Calculated properties

r²SCAN run on Ra(N3)2 [I422] finished: ε∞ (r2SCAN) = 2.74
r²SCAN run on NaAlSi2O6 jadeite finished: ε∞ (r2SCAN) = 2.73
r²SCAN run on orthorhombic TeOF2 [Pnma, No. 62] finished: ε∞ (r2SCAN) = 3.53